DFT results

scheelite-type BaWO4 [I41/a], Ti substituting for W, 1 in 8 by DFT-r2SCAN → total magnetization of the cell 2 μB, highest spin moment of any atom 0.445 μB
K$_5$CoPoO$_2$ [P4/mmm], Te at the Po position, 1 in 4 by DFT-PBEsol → total magnetization of the cell 8 μB, highest spin moment of any atom 1.639 μB